Simulation summary

KScO2 in P63/mmc
functional: r2SCAN+D3(BJ)-ATM
lowest optical phonon at the zone centre (negative if imaginary): 78.68 cm⁻¹
mean electronic relative permittivity: 3.618
long-wavelength refractive index (mean over directions): 1.902
birefringence (extraordinary less ordinary index): -0.162

CsAgTe in P63/mmc
functional: WC
lowest optical phonon at the zone centre (negative if imaginary): 34.71 cm⁻¹